Within optB88-vdW//rev-vdW-DF2, the B-transfer step from adsorbed BN(CH3)2 to the Mo(110) surface, BN(CH3)2* → N(CH3)2* + B* (remark: the same calculation in rev-vdW-DF2 missed its lab check) is found to have a barrier height from the adsorbed reactant to the transition state of 1.39 eV. Within rev-vdW-DF2, the H-transfer step from adsorbed CH3CH(CH3)OH to the Ru(0001) surface, CH3CH(CH3)OH* → CH3C(CH3)OH* + H* (remark: this method missed its lab check) is found to have a barrier height from the adsorbed reactant to the transition state of 0.81 eV and an apparent activation energy relative to the gas-phase reactant of -0.10 eV. the reaction Ir(CH3C(O)CC(CH3)O)(acac)2* → Ir(acac)2* + CH3C(O)CC(CH3)O* on Ir(211) (acac: acetylacetonate) was studied in optB88-vdW//rev-vdW-DF2 (remark: the same calculation in rev-vdW-DF2 missed its lab check; the barrier may be too low, as DFT didn't follow the whole path), where its barrier height from the adsorbed reactant to the transition state equals 0.43 eV. the reaction Rh(C2H4)Cl2* → RhCl2* + C2H4* on Rh(111) was studied in optB88-vdW//rev-vdW-DF2 (remark: the same calculation in rev-vdW-DF2 missed its lab check), where its barrier height from the adsorbed reactant to the transition state equals 0.40 eV.